Compound	Space group	Method	Mean plasma energy ħω_p [eV]
SrPtN	P4/mmm	r2SCAN, from the Fermi surface	5.39
NaSrNi2N2	P4/mmm	r2SCAN, from the Fermi surface	4.90
NbRh2B2	P31	r2SCAN, from the Fermi surface	1.79
TiCoP	Pnma	r2SCAN, from the Fermi surface	1.06
Co2TaTe2	Pnma	r2SCAN+rVV10, from the Fermi surface	3.23
Sc2InZrN2	P63/mmc	r2SCAN, from the Fermi surface	3.73
Zr4P3Te2	R-3m	r2SCAN+rVV10, from the Fermi surface	3.50
BaAcTe4	P4mm	r2SCAN+rVV10, from the Fermi surface	4.12
LiHg3	P63/mmc	r2SCAN+rVV10, from the Fermi surface	6.85
LuCCl	C2/m	r2SCAN+rVV10, from the Fermi surface	4.11
Zr3Te	I-4	r2SCAN+rVV10, from the Fermi surface	1.40
ScNi4Be8	I4/mmm	r2SCAN, from the Fermi surface	5.08
Cs2Lu3Zn5Ge5	P3m1	r2SCAN, from the Fermi surface	2.76
Cs2Au2Cl5	I-42m	r2SCAN, from the Fermi surface	2.39
BaNi2Ge2	I4/mmm	r2SCAN, from the Fermi surface	4.57
Nb4C2PF2	R3m	r2SCAN+rVV10, from the Fermi surface	4.42
ScRuP	Pnma	r2SCAN, from the Fermi surface	2.30
Nb3AsSe3	P63/m	r2SCAN, from the Fermi surface	1.81
TaFe2	I4/mmm	r2SCAN, from the Fermi surface	4.83
HgGa3	R-3m	r2SCAN+rVV10, from the Fermi surface	8.22
B20 RhSn	-	r2SCAN, from the Fermi surface	1.88
KNb3S6	P-3m1	r2SCAN, from the Fermi surface	2.11
PdIn	P6/mmm	r2SCAN+rVV10, from the Fermi surface	5.57
MgIr3B4	P63/m	r2SCAN+rVV10, from the Fermi surface	2.93